First-principles data

Ag5PO4F2 (Amm2, No. 38) by r²SCAN → CBM effective mass 0.45 mₑ
Co8Pd3 (C2/m) by EAM (force field) → wavenumber of the lowest-lying optical phonon at the Brillouin zone centre (negative if imaginary) 74.49 cm^-1
MnMoO4 (P4/nbm), on the lattice of CaMoO4 by GGA-PBEsol → net spin moment 0.83 Bohr magnetons per atom
Y-Ni-Cd compound Y3NiCd2 (P-3m1, No. 164) by GGA-PBEsol → near-Fermi-level density of states (DOS, window half-width ≈ 0.2 eV) 0.656 states/eV per atom
Pb2Sn6Se7S (Cm, No. 8), +2% (010) biaxial strain by HSE → calculated Eg^dir 1.035 eV
Cs4Au2PBi (Amm2, No. 38), using the Cs4Ag2PBi cell parameters by GGA-PBEsol → calculated E_gap 0.88 eV
Ag-Cu compound Ag5Cu3 (P2/m, No. 10), (001) biaxial strain, ε∥ = +1.6%, ε⊥ = 0 by HSE → near-Fermi-level density of states (DOS, window half-width ≈ 0.2 eV) 0.257 states/eV per atom
Fe-Ru-Cu compound Fe2Ru9Cu (P4/mmm, No. 123), -0.75% (001) biaxial strain by v2-sregTM → near-Fermi-level density of states (DOS, window half-width ≈ 0.4 eV) 1.086 states/eV per atom, spin polarisation near the Fermi level -3.46 %, largest single-site spin moment (m_max) 1.665 μ_B